First-principles data

crystal  space group  theory  result
Hf2Si4Ta3  P21/c, #14  r2SCAN  average Bader charge of Hf 1.48 e; average Bader charge of Ta 0.78 e; average Bader charge of Si -1.33 e
Zr3TiRh2  P4mm  r2SCAN  average Bader charge of Zr 0.87 e; average Bader charge of Ti 0.92 e; average Bader charge of Rh -1.65 e
CuRh3Sn4Sr2  P-4m2, #115  r2SCAN  average Bader charge of Sr 1.42 e; average Bader charge of Rh -1.03 e; average Bader charge of Cu -0.30 e; average Bader charge of Sn 0.14 e
C24H40N2Si2  P-1, #2  r2SCAN+rVV10  average Bader charge of N -1.30 e; average Bader charge of H 0.02 e; average Bader charge of Si 2.89 e; average Bader charge of C -0.16 e